First-principles data

Crystal, Symmetry, System, Functional, Remark, Result
InGaZnO4, P2/m, "Li on Zn's site next to Si on Ga's site, Ga and Zn ordered in rows, charge +1, spin 1/2, about C1 symmetry, nucleus: O with 1 Ga at 1.92 Å, 1 Li at 2.02 Å and 1 Zn at 2.03 Å, with the most spin", r²SCAN on HSE06 geometries, -, nuclear quadrupole coupling constant of ¹⁷O -11.7 MHz; ∫(ρ↑ − ρ↓) dV over the atom's Voronoi cell 0.750 electrons
single Sb atom on free-standing monolayer 1H-WS2 with one S of the top layer substituted by O, -, -, RPBE on r²SCAN+rVV10 geometries, not checked against measurements; assumes that the spin changes freely, "activation energy for passing through the sheet from above, starting from the landing site 7.76 eV; energy barrier for penetration through the sheet from below, measured from the landing site 7.80 eV"